Computed values

LAK gives GaAl3N4 in P3m1 (uniaxial [0001] strain of +1.6%) a strain energy of 3.155 meV atom⁻¹ and a σ (uniaxial, tension positive) of 6.044 GPa.
PBEsol gives AlCu2InO4 in P-3m1 (-1.6% (0001) biaxial strain) a strain energy of 5.202 meV atom⁻¹ and an average in-plane normal stress (+ tensile, − compressive) of -3.965 GPa.
r²SCAN gives GaAl3O6 in R3 (+1.5% (0001) biaxial strain) a strain energy of 6.940 meV atom⁻¹ and an average in-plane normal stress (+ tensile, − compressive) of 8.275 GPa.
r²SCAN gives elpasolite CLLC (under +2.25% shear between [001] and [110]) a strain energy of 0.553 meV atom⁻¹ and a shearing stress (τ) of 0.255 GPa.
rigid-ion Morse (force field) gives Mg7ZnO8 in Cmmm (uniaxial [100] strain of -2.25%) a strain energy of 4.089 meV atom⁻¹ and a σ (uniaxial, tension positive) of -6.244 GPa.
SevenNet-l3i5 (machine-learned potential) gives HfTi2V2N5 in R3m (-1.6% (0001) biaxial strain) a strain energy of 6.862 meV atom⁻¹ and an average in-plane normal stress (+ tensile, − compressive) of -6.946 GPa.
PET-OMat-S (machine-learned potential) predicts that Ti4Co7Ge3Si3 in R3m (-2% (0001) biaxial strain) has a strain energy of 12.59 meV atom⁻¹ and an average in-plane normal stress (+ tensile, − compressive) of -8.196 GPa.
PBE gives a two-dimensional crystal of TiSn2Se6 (-1.5% uniaxial strain along the shortest lattice vector) a strain energy of 1.579 meV atom⁻¹ and a 2D uniaxial stress σ (positive in tension) of -0.782 N/m.
PBE predicts that a sheet of HfSeTe (+2.4% biaxial strain in its plane) has a strain energy of 8.964 meV atom⁻¹ and an avg. in-plane σ_2D (tension > 0) of 1.317 N/m.
LDA gives LiCuIn2Se4 in I-4 (-3.6% (001) biaxial strain) a strain energy of 11.04 meV atom⁻¹ and an average in-plane normal stress (+ tensile, − compressive) of -2.096 GPa.
MACE-MPA-0 (machine-learned potential) predicts that a two-dimensional crystal of HfZrSn4S12 (+2% uniaxial strain along the shortest lattice vector) has a strain energy of 3.155 meV atom⁻¹ and a 2D uniaxial stress σ (positive in tension) of 1.240 N/m.
PET-OMat-S (machine-learned potential) gives CoNi3Ge4 in Pm (-1.2% (001) biaxial strain) a strain energy of 2.585 meV atom⁻¹ and an average in-plane normal stress (+ tensile, − compressive) of -2.596 GPa.